Computed values

formula & space group & case & method & result \\
\hline
WMo$_3$Se$_8$ & P$\bar{6}$m2 & neutral $\mathrm{Va_{Mo}}$ (site 1 of 2), 36-atom cell & PBE+D3(BJ) & average outward displacement of the defect's nearest neighbors -0.028 Å; largest displacement of a host atom 0.028 Å \\
BC8 carbon(001) surface & - & 4.5 Å film, hydrogen-capped & rSCAN & valence band maximum below the vacuum level 4.09 eV \\